Simulation summary

- trigonal Ag₂FeCrO₄ (P-3m1): r2SCAN+U DOS effective mass m_d* of the conduction band 0.75 mₑ, conduction-band effective DOS at 300 K 1.6e+19 cm⁻³, CB1–CB2 separation within the CBM spin channel 0.25 eV, energy separation to the opposite-spin conduction band minimum 0.19 eV, hole mass 2.6 mₑ, valence-band density-of-states effective mass 2.0 mₑ
- monoclinic PtGeSi (P2₁/c): r2SCAN Bader volume averaged over Pt sites 22.7 Å3, Bader volume averaged over Ge sites 17.1 Å3, Bader volume averaged over Si sites 13.1 Å3
- monoclinic RbKNa₂Br₄ (P2/m): r2SCAN+rVV10 V/N 31 A^3/atom
- monoclinic RaCaCl₄ (P2/c): r2SCAN+rVV10 electron eff. mass (9° off the (100) normal) 0.41 mₑ, m_e* (9° from [001]) 0.42 mₑ, electron effective mass along b 0.43 mₑ
- monoclinic Cs₂PbCd₂Se₄ (C2/m): r2SCAN+rVV10 V/N 32 A^3/atom
- CaMgIn (I4/mmm): r2SCAN λ_dip (reflectance) 620 nm, reflectance at the dip minimum 56 %
- Sc2Hf2O7 (C2/m): r2SCAN calculated E_g^dir (with SOC) 5.11 eV
- tetragonal Sr₂Pb₂GdCu₃O₈ (P4/mmm): r2SCAN+U V/N 14 A^3/atom
- rhombohedral Mg₂RhCu₃ (R-3m): r2SCAN electric field gradient V_zz at Mg 1.16 ×10²¹ V/m², Mg-site field-gradient asymmetry parameter 0.00, modulus of the magnesium nuclear quadrupole coupling e²Qq/h 5.60 MHz, highest-frequency Mg NQR line 1.68 MHz, electric field gradient V_zz at Rh -11.3 ×10²¹ V/m², Rh-site field-gradient asymmetry parameter 0.00
- triclinic C₆H₁₄S₂Te (P-1): r2SCAN+rVV10 average Bader charge of C -0.03 e, average Bader charge of H 0.02 e, average Bader charge of Te 0.59 e, average Bader charge of S -0.37 e
- orthorhombic V(CN₂)F (Cmcm): r2SCAN+rVV10 shear modulus of elasticity 33.2 GPa, Young modulus 81.1 GPa, Poisson ratio 0.22, density 3.44 g/cc, modulus of hydrostatic compression 36.9 GPa, universal anisotropy index A^U 2.3
- CaIn (Pm-3m): r2SCAN unscreened free-electron (Drude) plasma energy 6.39 eV, lowest plasmon frequency 10.61 eV, localized surface plasmon resonance quality factor −ε_1/ε_2 at 633 nm 1.0, opaque-surface solar absorptance α_sol 33 %, daylight transmittance of a 10 nm film 39 %, average interband dielectric loss factor ε″ over the 800–2500 nm band 12
- Ba3Pt2Sn4 (C2/m): r2SCAN CIELAB lightness L* 71, colour parameter a* 5, CIELAB b* 5, C* value in CIELAB color space 7
- hexagonal IrAl₆Si₂ (P-62m): r2SCAN interband ε_2 at 3 eV 29, interband ε_2 at 5 eV 6.5
- SrRhBi2 (P4/nmm): r2SCAN+rVV10 plasma frequency 5.48 eV, root-mean-square Fermi velocity 8.18 ×10⁵ m/s, ρλ 16.1 ×10⁻¹⁶ Ω m², lowest free-carrier plasma energy 1.17 eV, ħω_p (max) 6.66 eV, ρ_0λ along the best axis 11.1 ×10⁻¹⁶ Ω m²
- orthorhombic Co₃O₅F (Pmn2₁): r2SCAN+U electric field gradient V_zz at F -14.0 ×10²¹ V/m², F-site field-gradient asymmetry parameter 0.45